Calculated properties

HSE06 gives CaAu2SnSe4 (I222) a calculated bandgap energy of 1.79 eV. r2SCAN gives MgGaAlO₄ (Imma) an average QTAIM charge of Mg of 1.75 e, an average QTAIM charge of Ga of 1.94 e, an average QTAIM charge of Al of 2.59 e and an average QTAIM charge of O of -1.57 e.